Calculated properties

Crystal; Symmetry; Case; Theory; Remark; Result
wurtzite gallium nitride; P6₃mc; oxygen–hydrogen defect pair (O(N)–Hᵢ), total magnetization (μB): 0 for q = +2, 1 for q = +1, metastable minimum for q = +2; DD-r2SCAN + one-dimensional multiphonon theory with HSE06 coupling; "one charge is never the lowest (negative U); the pair isn't bound at some charges; from an extrapolated curve; near or past the s-wave limit, so it only shows fast capture; such values missed their lab check badly, and real capture can be far faster"; direct multiphonon capture cross-section at 300 K (electron capture at charge +2) 1.4e-12 cm²
4H-silicon carbide; -; germanium–hydrogen defect pair (Ge(Si)–Hᵢ), Si(k) site, total magnetization 1 μ_B (q = 0) and 0 μ_B (q = -1); HISS + one-dimensional multiphonon theory with HSE06 coupling; "one charge is never the lowest (negative U); the pair isn't bound at some charges; from an extrapolated curve; other routes probably dominate; such values missed their lab check badly, and real capture can be far faster"; direct multiphonon capture cross-section at 300 K (hole capture at charge -1) 4.2e-18 cm²
rutile titanium dioxide; P4₂/mnm; palladium substitutional on titanium, net magnetization 0 μB (q = 0), 1 μB (q = -1); HSE06 + one-dimensional multiphonon theory; "depends on the cell's size; from an extrapolated curve; such values missed their lab check badly, and real capture can be far faster"; "direct multiphonon capture cross-section at 300 K (electron capture at charge 0) 4.1e-17 cm²; direct multiphonon capture cross-section at 150 K (electron capture at charge 0) 4e-17 cm²; direct multiphonon capture cross-section at 450 K (electron capture at charge 0) 5e-17 cm²; direct multiphonon capture coefficient at 300 K (electron capture at charge 0) 5e-10 cm³/s; activation energy of the capture cross-section near 300 K (electron capture at charge 0) 0.01 eV"
zircon-type ZrSiO₄; -; zirconium vacancy, net magnetization 2 μB (q = +2), 1 μB (q = +1); r2SCAN + one-dimensional multiphonon theory with HSE06 coupling; "the spin is unsure; from an extrapolated curve; depends on where the coupling is taken; such values missed their lab check badly, and real capture can be far faster"; direct multiphonon capture cross-section at 300 K (hole capture at charge +1) 2e-20 cm²
B4 zinc oxide; -; silver–vacancy defect pair (Ag(Zn)–V(Zn)), net magnetization 0 μB (q = -1), 1 μB (q = -2); HSE06 + one-dimensional multiphonon theory; such values missed their lab check badly, and real capture can be far faster; "direct multiphonon capture cross-section at 300 K (electron capture at charge -1) 3.9e-18 cm²; direct multiphonon capture cross-section at 150 K (electron capture at charge -1) 3.7e-19 cm²; direct multiphonon capture cross-section at 450 K (electron capture at charge -1) 1.6e-17 cm²; direct multiphonon capture coefficient at 300 K (electron capture at charge -1) 9.2e-11 cm³/s; activation energy of the capture cross-section near 300 K (electron capture at charge -1) 0.09 eV"
zinc-blende CdTe; F-43m; Cu on Cd's site, net spin 1 μB at charge 0 and 0 μB at charge -1; r2SCAN + one-dimensional multiphonon theory with HSE06 coupling; "from an extrapolated curve; near or past the s-wave limit, so it only shows fast capture; such values missed their lab check badly, and real capture can be far faster"; direct multiphonon capture cross-section at 300 K (hole capture at charge -1) 4.2e-14 cm²
h-BN; P63/mmc; Mg on B's site, net spin 1 μB at charge 0 and 0 μB at charge -1; HSE06 + one-dimensional multiphonon theory; "it has rearranged away from the named sites; from an extrapolated curve; other routes probably dominate; such values missed their lab check badly, and real capture can be far faster"; "direct multiphonon capture cross-section at 300 K (hole capture at charge -1) 2.2e-17 cm²; direct multiphonon capture cross-section at 150 K (hole capture at charge -1) 2.7e-17 cm²; direct multiphonon capture cross-section at 450 K (hole capture at charge -1) 2.7e-17 cm²; direct multiphonon capture coefficient at 300 K (hole capture at charge -1) 1.7e-10 cm³/s; activation energy of the capture cross-section near 300 K (hole capture at charge -1) 0.00 eV"
θ-alumina; -; nitrogen substitutional on oxygen, on O bonded to 4 Al at 1.93 Å on average, magnetization 1 μB per cell at charge 0 and 0 μB per cell at charge -1, not the lowest-energy form at charge 0; HSE06 + one-dimensional multiphonon theory; "the carrier changes its orbital on the way; from an extrapolated curve; near or past the s-wave limit, so it only shows fast capture; such values missed their lab check badly, and real capture can be far faster"; "direct multiphonon capture cross-section at 300 K (hole capture at charge -1) 1.7e-13 cm²; direct multiphonon capture cross-section at 150 K (hole capture at charge -1) 3.3e-13 cm²; direct multiphonon capture cross-section at 450 K (hole capture at charge -1) 1.2e-13 cm²; direct multiphonon capture coefficient at 300 K (hole capture at charge -1) 7.9e-07 cm³/s; activation energy of the capture cross-section near 300 K (hole capture at charge -1) -0.02 eV"
2H-aluminum nitride; -; technetium substitutional on aluminum, net magnetization 2 μB (q = +2), 1 μB (q = +1); r2SCAN + one-dimensional multiphonon theory with HSE06 coupling; such values missed their lab check badly, and real capture can be far faster; direct multiphonon capture cross-section at 300 K (hole capture at charge +1) 6.2e-23 cm²
molybdenite (molybdenum disulfide); P6₃/mmc; carbon substitutional on sulfur, net magnetization 0 μB (q = 0), 1 μB (q = -1); DD-r2SCAN + one-dimensional multiphonon theory with HSE06 coupling; "from an extrapolated curve; other routes probably dominate; such values missed their lab check badly, and real capture can be far faster"; "direct multiphonon capture cross-section at 300 K (electron capture at charge 0) 8.4e-21 cm²; direct multiphonon capture cross-section at 300 K (hole capture at charge -1) 1.4e-17 cm²"
IGZO; P2/m; hafnium–oxygen defect pair (Hf(In)–Oᵢ), ordered cation arrangement, at the In site with 6 O nearest neighbours, mean distance 2.19 Å, net magnetization 1 μB in charge state +2 and 0 μB in charge state +1; DD-r2SCAN + one-dimensional multiphonon theory with HSE06 coupling; such values missed their lab check badly, and real capture can be far faster; direct multiphonon capture cross-section at 300 K (hole capture at charge +1) 4.7e-19 cm²
α-quartz SiO2; P3221; Al on Si's site next to C on Si's site, net spin 2 μB at charge +1 and 1 μB at charge 0; r2SCAN + one-dimensional multiphonon theory with HSE06 coupling; "from an extrapolated curve; such values missed their lab check badly, and real capture can be far faster"; direct multiphonon capture cross-section at 300 K (hole capture at charge 0) 2.8e-16 cm²
diamond cubic silicon; -; indium–tin defect pair (In(Si)–Sn(Si)), net magnetization 1 μB (q = 0), 0 μB (q = -1); HSE06 + one-dimensional multiphonon theory; "the pair isn't bound at some charges; from an extrapolated curve; other routes probably dominate; such values missed their lab check badly, and real capture can be far faster"; "direct multiphonon capture cross-section at 300 K (electron capture at charge 0) 1.9e-22 cm²; direct multiphonon capture cross-section at 450 K (electron capture at charge 0) 8.1e-21 cm²; direct multiphonon capture coefficient at 300 K (electron capture at charge 0) 4e-15 cm³/s; activation energy of the capture cross-section near 300 K (electron capture at charge 0) 0.25 eV; direct multiphonon capture cross-section at 300 K (hole capture at charge -1) 9.6e-15 cm²; direct multiphonon capture cross-section at 150 K (hole capture at charge -1) 4.1e-15 cm²"
beta-silicon nitride; -; carbon–vacancy defect pair (C(N)–V(N)), 3-fold Si-coordinated N site (mean distance 1.73 Å) and 3-fold Si-coordinated N site (mean distance 1.74 Å), total magnetic moment 0 μB for q = +2 and 1 μB for q = +1, metastable configuration for q = +1; HSE06 + one-dimensional multiphonon theory; "one charge is never the lowest (negative U); from an extrapolated curve; other routes probably dominate; depends on where the coupling is taken; such values missed their lab check badly, and real capture can be far faster"; "direct multiphonon capture cross-section at 300 K (electron capture at charge +2) 2.3e-20 cm²; direct multiphonon capture cross-section at 150 K (electron capture at charge +2) 1.7e-21 cm²; direct multiphonon capture cross-section at 450 K (electron capture at charge +2) 2.8e-19 cm²; direct multiphonon capture coefficient at 300 K (electron capture at charge +2) 3.2e-13 cm³/s; activation energy of the capture cross-section near 300 K (electron capture at charge +2) 0.14 eV"
zinc blende gallium arsenide; -; beryllium–vacancy defect pair (Be(Ga)–V(As)), net magnetization 0 μB (q = +2), 1 μB (q = +1); HSE06 + one-dimensional multiphonon theory; "one charge is never the lowest (negative U); from an extrapolated curve; such values missed their lab check badly, and real capture can be far faster"; "direct multiphonon capture cross-section at 300 K (hole capture at charge +1) 2.5e-16 cm²; direct multiphonon capture cross-section at 150 K (hole capture at charge +1) 2.1e-16 cm²; direct multiphonon capture cross-section at 450 K (hole capture at charge +1) 2.4e-16 cm²; direct multiphonon capture coefficient at 300 K (hole capture at charge +1) 3.8e-09 cm³/s; activation energy of the capture cross-section near 300 K (hole capture at charge +1) 0.00 eV"
rutile tin dioxide; -; oxygen vacancy, net magnetization 0 μB (q = +2), 1 μB (q = +1); r2SCAN + one-dimensional multiphonon theory with HSE06 coupling; "from an extrapolated curve; near or past the s-wave limit, so it only shows fast capture; such values missed their lab check badly, and real capture can be far faster"; direct multiphonon capture cross-section at 300 K (electron capture at charge +2) 2e-12 cm²
monoclinic hafnium oxide; P2₁/c; niobium–hydrogen defect pair (Nb(Hf)–Hᵢ), total magnetization (μB): 1 for q = +1, 0 for q = 0, metastable minimum for q = +1; HSE06 + one-dimensional multiphonon theory; "a lower electronic state was found; one vibration describes it poorly; near or past the s-wave limit, so it only shows fast capture; such values missed their lab check badly, and real capture can be far faster"; "direct multiphonon capture cross-section at 300 K (electron capture at charge +1) 1.2e-12 cm²; direct multiphonon capture cross-section at 150 K (electron capture at charge +1) 2.4e-12 cm²; direct multiphonon capture cross-section at 450 K (electron capture at charge +1) 7.6e-13 cm²; direct multiphonon capture coefficient at 300 K (electron capture at charge +1) 1.1e-05 cm³/s; activation energy of the capture cross-section near 300 K (electron capture at charge +1) -0.03 eV"
zinc blende gallium phosphide; -; palladium substitutional on gallium, net magnetization 1 μB (q = -2), 0 μB (q = -3); DD-r2SCAN + one-dimensional multiphonon theory with HSE06 coupling; such values missed their lab check badly, and real capture can be far faster; direct multiphonon capture cross-section at 300 K (electron capture at charge -2) 6.4e-19 cm²
cubic indium oxide; -; zinc substitutional on indium, 6-fold O-coordinated In site, mean distance 2.19 Å, total magnetic moment 2 μB for q = +1 and 1 μB for q = 0; DD-r2SCAN + one-dimensional multiphonon theory with HSE06 coupling; "the same atoms are lower as another defect; the carrier moves to other atoms on the way, and a lower barrier may exist; the host also self-traps holes; such values missed their lab check badly, and real capture can be far faster"; direct multiphonon capture cross-section at 300 K (hole capture at charge 0) 1.6e-15 cm²
cubic zinc telluride; -; chlorine substitutional on tellurium, net magnetization 1 μB (q = 0), 0 μB (q = -1); HSE06 + one-dimensional multiphonon theory; "one charge is never the lowest (negative U); one vibration describes it poorly; such values missed their lab check badly, and real capture can be far faster"; "direct multiphonon capture cross-section at 300 K (electron capture at charge 0) 1.4e-16 cm²; direct multiphonon capture cross-section at 150 K (electron capture at charge 0) 1.4e-19 cm²; direct multiphonon capture cross-section at 450 K (electron capture at charge 0) 1.2e-15 cm²; direct multiphonon capture coefficient at 300 K (electron capture at charge 0) 4.9e-09 cm³/s; activation energy of the capture cross-section near 300 K (electron capture at charge 0) 0.17 eV"
zinc-blende AlAs; F-43m; vacancy of As, net spin 1 μB at charge 0 and 0 μB at charge -1; HSE06 + one-dimensional multiphonon theory; "one charge is never the lowest (negative U); other routes probably dominate; such values missed their lab check badly, and real capture can be far faster"; "direct multiphonon capture cross-section at 300 K (electron capture at charge 0) 3.6e-20 cm²; direct multiphonon capture cross-section at 150 K (electron capture at charge 0) 1.7e-20 cm²; direct multiphonon capture cross-section at 450 K (electron capture at charge 0) 4.5e-20 cm²; direct multiphonon capture coefficient at 300 K (electron capture at charge 0) 7.1e-13 cm³/s; activation energy of the capture cross-section near 300 K (electron capture at charge 0) 0.02 eV"
monoclinic zirconia; P2₁/c; arsenic substitutional on zirconium, net magnetization 0 μB (q = +1), 1 μB (q = 0); DD-r2SCAN + one-dimensional multiphonon theory with HSE06 coupling; "one charge is never the lowest (negative U); one vibration describes it poorly; the carrier changes its orbital on the way; from an extrapolated curve; other routes probably dominate; near or past the s-wave limit, so it only shows fast capture; such values missed their lab check badly, and real capture can be far faster"; direct multiphonon capture cross-section at 300 K (electron capture at charge +1) 5.2e-15 cm²
HZO; Pc; scandium–vacancy defect pair (Sc(Hf)–V(O)), at an O site coordinated by 2 Hf and 2 Zr (mean distance 2.19 Å), magnetic moment 1 μB in charge state 0 and 0 μB in charge state -1, metastable configuration in charge state 0; DD-r2SCAN + one-dimensional multiphonon theory with HSE06 coupling; such values missed their lab check badly, and real capture can be far faster; direct multiphonon capture cross-section at 300 K (electron capture at charge 0) 2.1e-18 cm²